Calculated properties

Calculations on a single P_Ir defect on a site 2.2 Å under the stepped (211) surface of Ir with RPBE on rescaled rev-vdW-DF2 geometries (remark: the same calculation in rev-vdW-DF2 missed its lab check on pure metals; metastable, as the impurity lies over 1 eV lower away from the site) yield a substitution energy (P taken from gaseous PH3 minus 3/2 H2, Ir returned to solid Ir) of 0.77 eV and a segregation energy (from the like site 4.6 Å deep, negative if this site is favored) of -0.73 eV.
With HSE06 on r²SCAN geometries, we obtain for a Zn atom (bonded to 6 O at 2.05 to 2.33 Å) in amorphous oxide with a metal composition of In:Ga:Zn = 4:1:1 (sample 1, generated by quenching, no defect introduced) (remark: such values missed their lab check; a learned potential made the glass) a quadrupole coupling C_Q of ⁶⁷Zn of 10.6 MHz.
Calculations on MoOF4 adsorbed on a full inhibitor layer of acetic acid (bound by AcOH + OH* → C2H3O2* + H2O; 5.4 per nm²), less one molecule per cell, on amorphous Al₂O₃ with 7.2 OH/nm² (supercell area of 1.11 nm²) with r²SCAN+rVV10 (remark: a better pose may have been missed; one patch of a glass that a learned potential made; the reference layer relaxed to a lower form; the slab has a lower form) yield a shortest distance from the molecule's Mo to an inhibitor's O of 2.27 Å, a height of the precursor's Mo above the undisturbed layer's top heavy atom of 0.7 Å and a net Bader charge of the adsorbed molecule of -0.11 e.
With r²SCAN+rVV10//rev-vdW-DF2, we obtain for Si2Cl6 adsorbed on Si-terminated ZrSi2(021) (axes c < a < b) (remark: the same calculation in rev-vdW-DF2 missed its lab check on binding energies) a harmonic free energy of adsorption at 10 Pa (200 °C) of 0.77 eV, a harmonic free energy of adsorption at 10 Pa (300 °C) of 1.03 eV and a harmonic free energy of adsorption at 10 Pa (400 °C) of 1.29 eV.
Calculations on the process SiH₂ClI(g) + e⁻ → SiHClI(g) + H⁺(g) + 2e⁻ with PBE0-D3(BJ)//ωB97X-D3(BJ) (remark: not checked against measurements) yield a thermochemical threshold energy at 0 K of 17.21 eV.
Calculations on gaseous WOCl4(PMe3) (name: tetrachlorooxo(trimethylphosphine)tungsten) with binary-encounter-Bethe (BEB) theory on Hartree-Fock orbitals with an ωB97M-V threshold (remark: not checked against measurements; Hartree-Fock's electronic state may differ from DFT's) yield a total electron-impact ionization cross section at 70 eV of 28.3 Å², a total electron-impact ionization cross section at 100 eV of 27.6 Å², a total electron-impact ionization cross section at 200 eV of 21.8 Å², a total electron-impact ionization cross section at 500 eV of 12.8 Å² and a total electron-impact ionization cross section at 1000 eV of 7.73 Å².
Calculations on an O atom (bonded to 2 Ga and 1 Zn at 1.82 to 2.01 Å) in low-density amorphous InGaZnO₄ (5.53 g/cm³) (sample 6, generated by quenching, no defect introduced) with HSE06 on r²SCAN geometries (remark: such values missed their lab check; a learned potential made the glass) yield a quadrupole coupling C_Q of ¹⁷O of 5.17 MHz.
With r²SCAN + harmonic transition-state theory, we obtain for a regular Ga-O bond near the interface of amorphous SiO2 on β-Ga2O3(010) (1.5 Å into the β-Ga2O3 from interface 1, total charge 0, reaction: Ga-O + H2 → Ga-H + H-O) (remark: one path at one site in one model; only H's modes are counted; no tunnelling; not checked against measurements) a kinetic isotope effect on the forward rate, hydrogen over deuterium (at 125 °C) of 1.3, a kinetic isotope effect on the forward rate, hydrogen over deuterium (at 400 °C) of 1.5, a kinetic isotope effect on the reverse rate, hydrogen over deuterium (at 125 °C) of 1.2 and a kinetic isotope effect on the reverse rate, hydrogen over deuterium (at 400 °C) of 1.3.
Calculations on a Zn atom (bonded to 5 O; 3.54 Å from the defect) at an O vacancy (charge 0; the missing O was bonded to 1 In, 1 Ga and 2 Zn; nearest metals Ga at 1.7 Å, Zn at 1.7 Å, Zn at 1.9 Å, In at 2.8 Å and Ga at 3.5 Å) in amorphous oxide with a metal composition of In:Ga:Zn = 1:3:6 with LAK on r²SCAN geometries (remark: such values missed their lab check; a learned potential made the glass) yield a quadrupole coupling C_Q of ⁶⁷Zn of -14.5 MHz.
Calculations on intact adsorbed CO2 on 0.5 ML O(3-fold hollow)/Mo(110)-(2×1) (adsorbed at a surface density of 0.89 × 10¹⁴ per cm²) with r²SCAN on r²SCAN+rVV10 geometries yield a work function with the adsorbate of 5.57 eV.
Calculations on an O atom (neighbours Ga at 1.82 Å (which has 4 O), Ga at 1.83 Å (4 O), In at 2.20 Å (4 O); 3.16 Å from the defect) at an O vacancy (charge +1; the missing O was bonded to 1 In and 2 Ga; nearest metals In at 2.1 Å, Ga at 2.3 Å, Ga at 2.4 Å, In at 3.1 Å and Ga at 3.5 Å) in amorphous In-Ga mixed oxide with a molar In-to-Ga ratio of 1:2 with HSE06 on r²SCAN geometries (remark: not checked against measurements; a learned potential made the glass; this form is never the stable one in HSE06) yield an isotropic ¹⁷O hyperfine coupling of -71.9 MHz, a principal ¹⁷O hyperfine value (smallest in size) of -62.7 MHz, a principal ¹⁷O hyperfine value (middle in size) of -62.7 MHz and a principal ¹⁷O hyperfine value (largest in size) of -90.2 MHz.
With ωB97X-D3(BJ), we obtain for gaseous SiHBr2I (name: dibromoiodosilane) a zero-point energy of 0.342 eV, a lowest harmonic wavenumber of 92 cm-1 and a highest harmonic wavenumber of 2318 cm-1.
With r²SCAN+rVV10, we obtain for the rutile polymorph of TiO₂ (sp. gr. P42/mnm, zero applied stress) (remark: not checked against measurements) a mean bond length of Ti of 1.954 Å, a shortest bond of Ti of 1.945 Å, an effective coordination number of Ti of 6, a largest displacement of Ti from its ideal site of 0.00 Å and a largest displacement of O from its ideal site of 0.00 Å.
Calculations on Al(111) + 10.9 F/nm² (adsorbed on the bare surface) (cell area 0.83 nm²) with r²SCAN+rVV10 (remark: a rebuilt layer, which a real surface needn't reach; this method missed its lab check on level shifts) yield a work function of 5.62 eV and a change in work function from the unmodified surface of 1.43 eV.
With RPBE//rev-vdW-DF2, we obtain for the (101) surface of NiSi (Pnma) (outer planes as cut: Si/Si/Si/Si at depths of 0.0/0.6/1.4/2.0 Å, axes: 5.2 × 3.4 × 5.6 Å) (remark: not checked against measurements) a work function of 4.69 eV. Experiment gives NiSi (Pnma) a work function of 4.7 eV.
With HSE06 (partly with r²SCAN force constants) + T-matrix and Boltzmann transport, we obtain for antimony-site fluorine in zinc-blende gallium(III) antimonide (q = 0, F displaced into an interstitial–vacancy-like geometry, n_def = 1 × 10²⁰ cm⁻³, T = 300 K, BTE-RTA) (remark: the same calculation in r2SCAN missed its lab check; from a small supercell, whose images affect the defect strongly) a phonon frequency (below which 50% of the heat is carried) of 0.86 THz and a phonon mean free path (below which 50% of the heat is carried) of 400 nm.